First-principles data

Q: What does PBE+D3 give for Cr2GeC MAX phase in P63/mmc?
A: The heat of formation is -0.13 eV atom⁻¹.

Q: What does DFT-PBEsol give for apatite Ca5(PO4)3F?
A: The heat of formation is -3.08 eV atom⁻¹.
Measurements on it find a formation enthalpy of -6872.2 kJ/mol (fluorapatite, 298 K).

Q: What does B3LYP give for alpha-SrSiO3 in C2/c?
A: The heat of formation is -3.28 eV atom⁻¹.
When it is measured, the formation enthalpy is -1633.9 kJ/mol (298 K).

Task: estimate the DFT-r2SCAN result for LaIr3 in R-3m, No. 166.
Answer: heat of formation -0.59 eV atom⁻¹

Q: What does r²SCAN+rVV10 give for Ba4Ge3S9Cl2 in P63, No. 173?
A: The heat of formation is -1.63 eV atom⁻¹.

Q: What does revPBE give for C15 NbCo2 in Fd-3m?
A: The heat of formation is -0.14 eV atom⁻¹.
When it is measured, the formation enthalpy is -0.198 eV/atom (298 K).

Task: estimate the RPBE result for LiIO3 in P63, No. 173.
Answer: heat of formation -0.79 eV atom⁻¹
Measurements on it find a formation enthalpy of -1.0434 eV/atom (298 K).

Q: What does revPBE+D3 give for CsGdZnTe3 in Cmcm?
A: The heat of formation is -1.05 eV atom⁻¹.